hybrid DFT (HSE06) gives a substitutional platinum impurity at the tantalum site (PtTa) in wolframite InTaO4 (x_Pt = 12.5%) a computed widest gap near the Fermi level of 2.505 eV, a computed gap between filled and empty levels of 1.354 eV, a net spin moment of the cell of 1 μB and a largest spin moment on one atom of 0.350 μB.
TASK gives Ba3SiO5 (#140) a computed widest gap near the Fermi level of 5.056 eV and a computed gap between filled and empty levels of 5.056 eV.
hybrid DFT (HSE06) predicts that a substitutional selenium impurity at the sulfur site (SeS) (site 1 of 3) in In2S3 (#2) (1 in every 18 substituted) has a computed widest gap near the Fermi level of 2.089 eV and a computed gap between filled and empty levels of 2.089 eV. Measurements on undoped In2S3 (β, I41/amd) find a band gap of 2.0 eV.
DD-r2SCANH gives a neutral missing nitrogen atom (VN) (2-fold site) in HPN2 (#19) (32 atoms/cell) (remark: doubtful) a computed widest gap near the Fermi level of 3.113 eV.
M08-HX predicts that Ca2NiTe4O10Cl2 (P-1) has a computed widest gap near the Fermi level of 7.367 eV, a computed gap between filled and empty levels of 7.367 eV and a largest spin moment on one atom of 1.756 μB.
hybrid DFT (HSE06) gives a neutral missing barium atom (VBa) (8-fold site) in Ba6Ni5O15 (#155) (26 atoms/cell) a computed widest gap near the Fermi level of 1.809 eV, a computed gap between filled and empty levels of 1.809 eV, a net spin moment of the cell of 2 μB and a largest spin moment on one atom of 1.314 μB.
revPBE0 gives a substitutional cadmium impurity at the tantalum site (CdTa) in B-Ta2O5 (#15) (1 in every 8 substituted) a computed widest gap near the Fermi level of 2.950 eV, a computed gap between filled and empty levels of 2.950 eV, a net spin moment of the cell of 3 μB and a largest spin moment on one atom of 1.124 μB. In experiments on Ta2O5 (phase not stated), the band gap is 4.0 eV (n-type).
r2SCAN+D3(BJ)-ATM gives a substitutional germanium impurity at the gallium site (GeGa) (site 2 of 2) in Ga3AlP4 (#121) (1 in every 15 substituted) a computed widest gap near the Fermi level of 1.764 eV and a computed gap between filled and empty levels of 0.000 eV.
CAM-B3LYP predicts that a neutral missing oxygen atom (Va_O) (3-fold site) in BiVO4 (#52) (48 atoms/cell) has a computed widest gap near the Fermi level of 4.295 eV and a computed gap between filled and empty levels of 4.295 eV.
hybrid DFT (HSE06) predicts that low-pressure Mg3BN3 has a computed widest gap near the Fermi level of 2.594 eV and a computed gap between filled and empty levels of 2.594 eV.
hybrid DFT (HSE06) predicts that a neutral arsenic antisite on the gallium site (AsGa) (site 2 of 6) in Ga6AlP4As3 (#44) (28 atoms/cell) has a computed widest gap near the Fermi level of 0.439 eV and a computed gap between filled and empty levels of 0.000 eV.
hybrid DFT (HSE06) predicts that RaBiO2I (#63) has a computed widest gap near the Fermi level of 3.899 eV and a computed gap between filled and empty levels of 3.899 eV.
hybrid DFT (HSE06) predicts that a substitutional silver impurity at the silicon site (AgSi) in pyrite-type SiN2 (1 in every 16 substituted) has a computed widest gap near the Fermi level of 3.795 eV, a computed gap between filled and empty levels of 0.631 eV, a net spin moment of the cell of 1 μB and a largest spin moment on one atom of 0.278 μB.
BLYP+D3(BJ) gives a neutral missing potassium atom (VK) in KAsS3 (#4) (30 atoms/cell) a computed widest gap near the Fermi level of 1.874 eV and a computed gap between filled and empty levels of 0.000 eV.
DFT (PBEsol) gives a substitutional cobalt impurity at the germanium site (CoGe) in α-cristobalite GeO2 (1 in every 8 substituted) (remark: doubtful) a computed widest gap near the Fermi level of 0.853 eV. In the lab, undoped GeO2 (rutile, P42/mnm) shows a band gap of 4.6 eV.
HSE12s predicts that a neutral O vacancy (site 3 of 7) in BaCrP2O7 (P-1) (44-atom cell) has a computed widest gap near the Fermi level of 5.101 eV, a computed gap between filled and empty levels of 5.101 eV, a net spin moment of the cell of 16 μB and a largest spin moment on one atom of 3.380 μB.